DFT results

Ce-doped tetragonal ZrO2 (P42/nmc) with 6.25% of the cation sites substituted, σ = 0, single SQS configuration, Zr30Ce2O64 by r2SCAN+rVV10 (remark: this method missed its lab check) => energy relative to the polar o-phase (Pca2_1) 16.4 meV per formula unit
process TiBr2(g) + e⁻ → TiBr(g) + Br⁺(g) + 2e⁻ by CCSD(T)//ωB97X-D3(BJ) (remark: not checked against measurements) => thermodynamic energy threshold E_thr at 0 K 16.17 eV
MgO (space group Fm-3m), interstitial C, in the lowest form on its migration path by PBEsol (remark: not checked against measurements) => isotropic elastic dipole in charge state +4 with the Fermi level at the VBM (positive for lattice expansion) 27.3 eV
gallium nitride, (Fe_Ga–V_Ga) defect complex, charge -2, spin 3, about C1 symmetry, nucleus: Ga with 4 N at 1.92 to 1.96 Å, 4.5 Å from the atom with the most spin by r2SCAN on HSE06 geometries => CQ(⁶⁹Ga) 13.3 MHz, spin-up minus spin-down electron count in the atom's Voronoi cell -0.006 electrons
tetragonal barium titanate, N_O, Wyckoff position 2c, coordinated by 2 Ti at an average distance of 1.99 Å by r²SCAN (remark: the perfect host is probably unstable at 0 K; the spin is unsure) => N local moment for q = +2 (PAW sphere) 0.47 μ_B, N local moment for q = 0 (PAW sphere) 0.54 μ_B
free pair of neutral carbon and sodium atoms, head-on impact, CM-frame energies, lowest electronic state obtained by scalar-relativistic PBE0 (remark: not checked against measurements) => r_min at 1 eV 1.574 angstrom, r_min at 3 eV 1.457 angstrom, r_min at 10 eV 1.177 angstrom, r_min at 30 eV 0.875 angstrom, r_min at 100 eV 0.619 angstrom, r_min at 300 eV 0.4344 angstrom
silanol-terminated alpha-cristobalite SiO2 (101) surface, 4.9 OH nm⁻², all single silanols, etch step (*NH)3SiF + HCl(g) → (*NH)2SiClF + *NH2 (HCl breaking the Si-N back bond; NH in place of three of the site's O neighbours), A = 1.63 nm² per surface cell by ωB97M-V//r2SCAN+rVV10 (remark: not checked against measurements) => ΔE_ads before reaction (negative if bound) -0.44 eV, energy of reaction, separated reactants to product 0.18 eV, ΔE (separated reactants → product, best site) -0.16 eV
gaseous RhHCl2 by ωB97M-V//PBE0-D3(BJ) (remark: a ground state's spin is unsure) => spin multiplicity of the lowest-energy spin state 3
hydroxylated monoclinic ZrO2 (-111) facet with 4.5 μ-OH groups per nm², I atom (bonded to 2 Zr of the surface) of reacted SiH2I2 (split into SiH2 (on O and Zr), I (on Zr) and I (with no bond to the surface)), 0.75 nm⁻² coverage by HSE06 ΔSCF on r2SCAN+rVV10 geometries (remark: not checked against measurements; other products may be lower) => I 3d5/2 core-level shift (CLS) from the line of I bound to Si in gas-phase SiH2I2 -3.13 eV
polar Pca2₁ phase of HfO2 with 3.12 cat.% Lu and 3.12 cat.% Nb, at zero stress, one Hf30LuNbO64 SQS realization, spatially uniform switching, roles of polar and spacer layers exchanged by HSE06 on r2SCAN+rVV10 geometries (remark: not checked against measurements; may be too low, as this method's own top may lie elsewhere; another path to the same state is lower) => polarization switching barrier 42.4 meV per formula unit
thermal ALD of TiAl on Al-terminated γ-TiAl(110) from TiF4, then Al(CH3CH(CH2)CH3)3, doses: 10 Pa for 2 s then 100 Pa for 10 s, with 5 s purges by a mean-field microkinetic model on optB88-vdW//rev-vdW-DF2 (worse than guessing on published processes) (remark: this model missed its lab check; saturation is unsure, as dense layers rebuild the surface; no growth of TiAl, with solid TiC favoured; that may be false, as this functional puts deposition too far uphill; not yet steady) => net growth per cycle (GPC) of Al at 100 °C 0.00 atoms/nm², net growth per cycle (GPC) of Ti at 100 °C 0.029 atoms/nm²
lone rhodium adatom at an A step on Rh(111) whose edge has silver in every second site by r2SCAN+rVV10 (remark: this method missed its lab check on metal adatoms; the adatom is metastable, as it's lower once it enters or rearranges the surface; the slab's magnetism may be an artefact; the added element's arrangement is assumed) => adsorption energy of the adatom attached to the step from the lower terrace, free-atom reference (negative = bound) -5.199 eV
gaseous SiEt2Cl⁻, singlet, anion of: chlorodiethylsilicon by ωB97X-D3(BJ) => Si partial atomic charge (Hirshfeld) -0.09 e, stockholder (Hirshfeld) charge on each ethyl ligand -0.29 e, Cl partial atomic charge (Hirshfeld) -0.33 e
baddeleyite-type hafnium oxide, Mo_i, spin-polarized, total moment 1 μB at charge state +1 and 0 μB at charge state 0 by DD-r2SCAN (remark: the spin is unsure; such values missed their lab check) => emission FWHM at 0 K for electron capture in charge state +1 0.45 eV
beta-silicon nitride, (Si_N–V_N) defect complex, 0 charge state, at the N site coordinated by 3 Si (1.73 Å) and the one coordinated by 3 Si (1.73–1.74 Å) by r²SCAN (remark: leaves out electrons in basins with no nucleus) => average net Bader charge of 2 nitrogen atoms at a distance of 3.0 Å from the defect centre -2.29 e, average net Bader charge of 2 silicon atoms at a distance of 3.0 Å from the defect centre 1.90 e, Bader atomic charge at a single N site (distance to defect centre: 3.2 Å) -2.28 e, average net Bader charge of 3 nitrogen atoms at a distance of 3.8 Å from the defect centre -2.31 e, Bader atomic charge at a single N site (distance to defect centre: 5.2 Å) -2.31 e
O vacancy in the vicinity of the a-InGa3Zn2O8/a-HfO2 interface, site with 3 Ga and 1 Zn neighbors in amorphous InGa3Zn2O8, 6.3 Å away from interface 2 by HSE06 (remark: one site in one model; this method missed its lab check) => isotropic 69Ga hyperfine splitting constant of the atom bearing the most spin density, in the +1 charge state 1271.0 MHz